DFT results

* hydroxylated monoclinic HfO2(-111), with 2.3 terminal OH, 2.3 bridging OH and 2.3 H2O per nm², surface Hf atom (bonded to 6 O, and to N of the adsorbate; 1.9 Å below the adsorbate-free surface's top heavy atom) beside reacted Hf(NEtMe)4 (turned into C12H33HfN4 (with H from the slab, on Hf and O)), coverage 0.76 per nm²: HSE06 ΔSCF on r2SCAN+rVV10 geometries (remark: its lab check passed, but had no case like this; its calibration, in a metal, may not carry over; other products may be lower; less sure for a transition metal in a compound) BE(Hf 4f7/2) relative to E_vac of the surface prior to adsorption (single-line experimental calibration) 20.94 eV